rev-vdW-DF2 predicts that Al(CH<sub>2</sub>CHCH<sub>2</sub>)(C<sub>2</sub>H<sub>5</sub>)<sub>2</sub> on Al/Ir-terminated IrAl(110) has a minimum adsorbate–surface Al–Ir distance of 2.53 Å, a shortest adsorbate-surface Al-Al bond length of 2.62 Å, a minimum adsorbate–surface C–Ir distance of 2.20 Å, a minimum adsorbate–surface C–Al distance of 2.46 Å, a longest Al-C bond length in the adsorbate of 2.40 Å and a length of the longest C-C bond within the adsorbed species of 1.54 Å.